Calculated properties

Cl_i diffusion in NbC (Fm-3m, no. 225) (Cl replacing C at rest, the C atom kicked out, gas reference HCl and H2 at 1 bar each, dilute, no compounds formed) was studied in RPBE + harmonic transition-state theory on rescaled r²SCAN geometries and vibrations (remark: not checked against measurements; the defect's cell may have distorted, which slightly raises its energy; the small cell strains the interstitial, raising its energy; the small cell strains the saddle, raising its energy; a lower path may have been missed; reaching this path from the most stable site may cost more), where its log₁₀ of the permeability Φ (atoms m⁻¹ s⁻¹) at 100 °C equals -143.2, its log₁₀ of the permeability Φ (atoms m⁻¹ s⁻¹) at 400 °C equals -71.8 and its log₁₀ of the permeability Φ (atoms m⁻¹ s⁻¹) at 800 °C equals -38.6.
Within DD-PBE0, the O-site Cl dopant in amorphous InGaZnO (In/Ga/Zn = 5/1/3) (remark: a learned potential made the glass; not checked against measurements; the sites that gave a value needn't be typical; some of the neutral vacancies are shallow in r2SCAN, and may ionise in a larger cell) is found to have a standard deviation over sites of the Fermi level, counted upwards from the conduction band minimum, at which the ion takes two electrons and parts into a neutral O vacancy and a distant ion (charge +1) of 0.39 eV.
the reaction Cu(CH3C(CH2)CH3)* → Cu* + CH3C(CH2)CH3* on Al/Cu-terminated θ-CuAl2(101) was studied in harmonic transition-state theory on optB88-vdW//rev-vdW-DF2 (remark: the same calculation in rev-vdW-DF2 missed its lab check on barriers), where its log₁₀ of the forward rate constant k_f (s⁻¹) at 200 °C equals 6.9, its log₁₀ of the forward rate constant k_f (s⁻¹) at 300 °C equals 7.8, its log₁₀ of the forward rate constant k_f (s⁻¹) at 400 °C equals 8.4 and its common logarithm of the rate constant of the back reaction in s⁻¹ per site, at 300 °C and unit coverages equals 8.5.
Within rev-vdW-DF2, Ir(acac)(CO)2* = Ir(acac)(CO)* + CO* on Zn-covered Ir(111), 15.5 Zn per nm² (1.61 nm² cell, acac: acetylacetonate) is found to have a transition-state Ir–C bond length for the bond being broken of 3.02 Å, an abs(ν_imag) at the TS, rigid slab of 30 cm⁻¹, a net charge on the adsorbate at the saddle point (Bader partitioning) of -0.76 e and a zero-point vibrational energy correction to the forward reaction barrier of -0.09 eV.
A C atom (bonded to 2 H, O and C) of intact adsorbed SiMe3(OEt) on hydroxylated (-111) face of monoclinic-phase ZrO2 bearing 4.5 bridging OH groups per square nanometer (0.75 nm⁻² coverage) was studied in r²SCAN on r²SCAN+rVV10 geometries (remark: a bond of the surface opens), where its Bader charge on C in the ground state equals 0.47 e, its q_Bader(C) with the core hole (hole charge included) equals -0.58 e and its Bader electron gain ΔN of the adsorbate in response to core ionization (overestimates the transferred charge) equals 0.11.
the 8-formula-unit perovskite CaTiO3 cell containing 2 Er in place of Ti and 1 vacant O site (lowest-energy configuration found, zero stress, space group P1, pseudocubic axes a ≤ b ≤ c, single-domain response at 0 K and constant strain) was studied in GGA-PBEsol (remark: the same calculation in r2SCAN+rVV10 missed its lab check; the cell is polar, so this may be a frozen ferroelectric's response; r2SCAN+rVV10 overestimates undoped CaTiO3's permittivity), where its a-axis large-signal dielectric constant κ for a ±1 MV/cm field swing equals 54.2, its P(1 MV/cm) − P(0) along a in the stiffer sense equals 4.28 μC/cm2, its volumetric energy density on charging to 1 MV cm⁻¹ in the dielectrically stiffer sense along a equals 2.20 J/cm³, its dielectric polarisation induced along a by a 1 MV cm⁻¹ field in the higher-permittivity sense equals 5.14 μC/cm2 and its a-axis stored energy density U at 1 MV/cm for the softer polarity equals 2.85 J/cm³.
Within r²SCAN molecular dynamics, one impact of a neutral 25 eV Ar atom on pristine amorphous Al2O3 surface (0° incidence, aimed 0.1 Å from the midpoint of the widest opening between the uppermost atoms, line of flight 0.60 Å from an O atom lying 1.6 Å beneath the top and 1.78 Å from an Al atom lying 1.7 Å beneath the top, T_slab = 0 K, at the force maximum on the projectile) (remark: one trajectory, not a mean; a learned potential made the glass) is found to have a force on the bombarding species of 22.8 eV/Å, a distance from the impinging particle to its closest oxygen neighbor of 1.69 Å and a projectile depth d below the host's uppermost atom (d < 0 above it) of 0.34 Å.
Within r²SCAN, a Ga atom (with a share of the trapped electrons; neighbours O at 1.87, 1.91 and 2.01 Å; nearest metal Ga at 2.43 Å; 1.79 Å from the defect) at an O vacancy (charge 0; the missing O was bonded to 2 Ga and 2 Zn; nearest metals Ga at 1.6 Å, Ga at 1.8 Å, Zn at 2.5 Å, Zn at 2.6 Å and Zn at 2.8 Å) in a-GaZnO (Ga:Zn = 2:1) (remark: not checked against measurements; a learned potential made the glass; with the core hole its sign may differ) is found to have a ΔE_B(Ga 1s, initial state) with respect to the pristine-film Ga average of 0.29 eV and an initial-state Ga 1s core-level shift (CLS) from the same atom's binding energy in the pristine structure of 0.24 eV.
the reaction cyclo[CH(SiCl2)CHCHCHCH]* → cyclo[CH(SiCl)CHCHCHCH]* + Cl* on Mo/Si-terminated tetragonal MoSi2(110) was studied in RPBE//rev-vdW-DF2, where its transition-state energy relative to the adsorbed reactant equals 0.07 eV.
Within B3LYP-D4/C-PCM, the fourth intermediate in the aqueous cleavage of the Ge-O bond of GeF3-OSi(OH)3 (a cluster model of a silicate of Ge) by water (3 further explicit waters, in pure water, associative path; at this point: adduct) is found to have a Ge–O distance to the leaving group of 2.214 Å.
Within r²SCAN, cleavage fracture on (111) planes in MgO (Fm-3m, no. 225) (split across an interplanar gap of 1.21 Å, exposing oxygen on one face and magnesium on the opposite face) (remark: on a k-mesh that may miss the band edges) is found to have a theoretical band-gap energy at an unrelaxed cleavage opening of 0.15 Å of 5.11 eV, a theoretical band-gap energy at an unrelaxed cleavage opening of 0.3 Å of 4.13 eV, a theoretical band-gap energy at an unrelaxed cleavage opening of 0.45 Å of 3.09 eV, a theoretical band-gap energy at an unrelaxed cleavage opening of 0.6 Å of 2.10 eV, a theoretical band-gap energy at an unrelaxed cleavage opening of 0.8 Å of 0.94 eV and a theoretical band-gap energy at an unrelaxed cleavage opening of 1.05 Å of 0.00 eV.
HBr oxidative addition at Rh(Me-amd)(CO)2 forming RhH(Me-amd)Br(CO)2 in the gas phase (Me-amd: N,N'-dimethylacetamidinate) was studied in ωB97M-V//ωB97X-D3(BJ) (remark: this method missed its lab check on activation energies), where its enthalpy of activation at 298 K (singlet pathway, from separated reactants) equals 37.5 kJ/mol.
Hf on the Si site paired with Hf on the Si site in quartz (SiO2) (P3221, no. 154) (charge -1, spin 1/2, about C1 symmetry, nucleus: O with 2 Hf at 1.93 to 1.97 Å, 1.97 Å from the atom with the most spin) was studied in PBEsol on HSE06 geometries (remark: the sign means little, as η is near 1), where its nuclear quadrupole coupling constant of ¹⁷O equals 1.49 MHz.
Pt diffusing by the vacancy mechanism in RhSi (Pnma, no. 62) (substitutional on the Rh site, paired with a Rh vacancy, b < a < c setting) was studied in optB86b-vdW on r²SCAN geometries (remark: not checked against measurements; activation energies built on it missed their lab check), where its energy barrier for migration parallel to [010] equals 2.85 eV, its upper estimate of the hopping barrier for two-dimensional migration within the (001) plane equals 2.91 eV, its upper bound on the migration barrier for three-dimensional diffusion equals 3.25 eV and its highest saddle-point energy for solute jumps, relative to the most stable solute–vacancy pair equals 2.85 eV.
Within ωB97M-V//ωB97X-D3(BJ), the gas-phase dissociation Zr(NHMe)(NMe2)3 → Zr(NMe2)3 + NHMe (remark: not checked against measurements) is found to have a bond dissociation energy (BDE) at 0 K of 4.00 eV.
Within r²SCAN, Pd on Ta's site in amorphous Ta39Al14N47 (mean over sites) (remark: a learned potential made the glass) is found to have an atoms-in-molecules (AIM) charge on Pd of -0.34 e, a Bader atomic volume of Pd of 18.9 Å³, a m_Pd of 0 μ_B and a nearest-neighbor distance of Pd of 2.13 Å.
the gas-phase ligand exchange Sc(C2H5)2Br + Zn(C2H5)2 → Sc(C2H5)3 + Zn(C2H5)Br was studied in ωB97X-D3(BJ), where its interatomic distance R(Sc-C) of the newly created bond in the first product equals 2.17 Å, its MBO of the newly formed Sc–C bond in product 1 equals 0.93, its Sc Hirshfeld charge (first product) equals 0.51 e, its Zn-Br distance (new bond, second product) equals 2.24 Å, its Zn-Br Mayer BO (bond formed, product 2) equals 1.04 and its net charge on Zn in the second product from Hirshfeld population analysis equals 0.48 e.
GaSb (F-43m, no. 216) (under (110)[1-10] shear, all other stress components relaxed) was studied in HSE06 on r²SCAN geometries (remark: the same calculation in r2SCAN missed its lab check; a rough estimate, from a coarse k-mesh), where its ideal shear strength τ_max (estimated at the strain where the r2SCAN stress peaks) equals 4.99 GPa.
Within r²SCAN+rVV10, the reaction S-S + NH3 → S-NH2 + H-S of one molecule with one S-S bond in amorphous GeS2 (at one 2.06 Å bond picked as typical, with the attacked S bonded to 1 S and 1 Ge, and the leaving S to 1 S and 1 Ge at an angle of 94° to the bond, before the molecule comes) (remark: a learned potential made the glass) is found to have a net charge on the attacked S by Bader partitioning of -0.32 e and a partial charge (Bader) on the leaving S of -0.32 e.
Within RPBE on r²SCAN geometries, molybdenum on an aluminum site at an antiphase domain boundary lying on (110) in IrAl (Pm-3m, no. 221) (displacement vector 1/2[1-11], after lateral displacement from the ideal structure) (remark: not checked against measurements; the guest's magnetic state differs between sites) is found to have a segregation energy at the site closest to the fault plane (negative = bound) of -1.147 eV.
Within LAK on r²SCAN geometries, an O atom (bonded to 3 Ga; to 2 Ga without the defect; 3.59 Å from the defect) at an O vacancy holding one H (charge +1; as H on metal; the missing O was bonded to 2 Ga and 1 Zn; nearest metals Zn at 1.9 Å, Ga at 2.0 Å, Ga at 3.1 Å, Zn at 3.3 Å and Zn at 3.5 Å) in amorphous Ga-Zn oxide (Ga:Zn = 1:1) (remark: such values missed their lab check; a learned potential made the glass; the sign means little, as η is near 1) is found to have a C_Q (e²qQ/h) of ¹⁷O of 5.16 MHz.
Within r²SCAN, Ru on Al's site in InAl3As4 (P-43m) (an ordered alloy) (remark: the spin is unsure) is found to have an unpaired electron count at charge +1 of 0.0, an unpaired electron count at charge 0 of 1, an unpaired electron count at charge -2 of 3, a local magnetic moment on the Ru atom in charge state 0, within its PAW sphere of 0.66 μ_B and a local magnetic moment on the Ru atom in charge state -2, within its PAW sphere of 1.83 μ_B.
the breaking of the germanium-germanium bond in GeH2(OH)-GeH3 (a molecular model of germanium) by the NH2O⁻ ion in water (plus 3 explicit H2O, etchant conc. 1 M, proceeding associatively) was studied in ωB97M-V/SMD//B3LYP-D4 (remark: this method missed its lab check; ωB97M-V's barriers for Ge and SiGe are far above those from measured etch rates), where its gas-phase electronic contribution to ΔG‡ at 25 °C equals -36.8 kJ/mol, its continuum solvation contribution to ΔG‡ at 25 °C equals 68.1 kJ/mol, its ZPE contribution to ΔG‡ at 25 °C equals -5.1 kJ/mol, its thermal enthalpy contribution to ΔG‡ at 25 °C equals 1.1 kJ/mol and its −TΔS‡ at 25 °C equals 48.5 kJ/mol.
Within r²SCAN, Ag_i diffusion in hexagonal GeO2 (path: the lowest for long-range travel along one line, charge +1) (remark: not checked against measurements) is found to have a lowest eigenvalue of the saddle-point elastic dipole tensor relative to the orientation-averaged ground state (positive for lattice expansion) of -3.4 eV, an intermediate principal value of the saddle-point elastic dipole tensor relative to the orientation-averaged ground state (positive = expansive) of 0.8 eV and a ΔP_max, largest principal elastic dipole of the transition state after subtracting the orientation-averaged ground-state dipole (positive for dilatation of the crystal) of 4.8 eV.